{"compound": "aqueous cleavage of the Si-O bond of Si(OH)3-OCH3 (a cluster model of deposited SiO2) by water (helped by H3PO4)", "system": "plus 3 explicit H2O, etchant conc. 1 M, proceeding associatively", "method": "r2SCAN-D4/SMD//B3LYP-D4", "remark": "this method missed its lab check", "activation free energy at 25 °C (largest rise from the reactants or any earlier minimum) [kJ/mol]": 57.1, "common logarithm of the transition-state theory (TST) rate per bond per second in 1 molar etchant at 25 °C": 2.8}
{"compound": "the aqueous cleavage of the Si-C bond of SiF3-C≡CH (a cluster model of a low-k film, as made or after a plasma) by acid hydrolysis with H3O⁺", "system": "3 further explicit waters, etchant at 1 mol/L, associative path", "method": "PBE0-D3(BJ)/SMD//B3LYP-D4", "remark": "this method missed its lab check; probably too high, as the hydronium must stay beside the bond", "activation free energy at 25 °C (largest rise from the reactants or any earlier minimum) [kJ/mol]": 117.8, "common logarithm of the transition-state theory (TST) rate per bond per second in 1 molar etchant at 25 °C": -7.8}
{"compound": "aqueous etch step in which water breaks the Si-O bond of the Zr-silicate cluster SiF₃-OZr(OH)₃ with the aid of H₃PO₄", "system": "3 extra explicit H2O, [etchant] = 1 M, associative alternative to the lowest pathway found", "method": "LC-ωPBE-D3(BJ)/SMD//B3LYP-D4", "remark": "this method missed its lab check; the metal has fewer neighbors than in many solids, so may react far more easily than its film; the metal may hold too few waters; forms with a further bridge, which can be much lower, were left out", "activation free energy at 25 °C (largest rise from the reactants or any earlier minimum) [kJ/mol]": 53.5}
{"compound": "wet-etch step in which aqueous HF₂⁻ breaks the Ga-O bond of the Ga₂O₃ cluster model Ga(OH)₂(H₂O)-OGa(OH)₂(H₂O)", "system": "3 added explicit waters, c(etchant) = 1 mol/L, via initial addition of the new group to the metal", "method": "ωB97M-V/C-PCM//B3LYP-D4", "remark": "this method missed its lab check; the metal has fewer neighbors than in many solids, so may react far more easily than its film; the metal may hold too few waters; ωB97M-V's barriers on metals are below measured ones; forms with a further bridge, which can be much lower, were left out", "activation free energy at 25 °C (largest rise from the reactants or any earlier minimum) [kJ/mol]": 20.3, "common logarithm of the transition-state theory (TST) rate per bond per second in 1 molar etchant at 25 °C": 9.2}